DFT results

the homogeneous gas-phase ligand exchange Zr(N(CH3)2)4 + SiH2Cl2 → Zr(N(CH3)2)3Cl + SiH2ClN(CH3)2 was studied in transition-state theory with Eckart tunneling on ωB97M-V//ωB97X-D3(BJ) (remark: not checked against measurements; overstated, as the saddle lies below the reactants), where its log₁₀ reaction probability per collision (100 °C, high-pressure limit) equals -2.1, its log₁₀ reaction probability per collision (200 °C, high-pressure limit) equals -3.2, its log₁₀ reaction probability per collision (300 °C, high-pressure limit) equals -3.8 and its log₁₀ reaction probability per collision (400 °C, high-pressure limit) equals -4.3.
Within transition-state theory with Eckart tunneling on ωB97M-V//ωB97X-D3(BJ), the silyl-transfer reaction SiH3N(CH3)2 + Si2Cl6 → SiH3SiCl3 + SiCl3N(CH3)2 in the gas phase (remark: not checked against measurements) is found to have a log₁₀ reaction probability per collision (100 °C, high-pressure limit) of -22.9, a log₁₀ reaction probability per collision (200 °C, high-pressure limit) of -19.6, a log₁₀ reaction probability per collision (300 °C, high-pressure limit) of -17.4 and a log₁₀ reaction probability per collision (400 °C, high-pressure limit) of -15.8.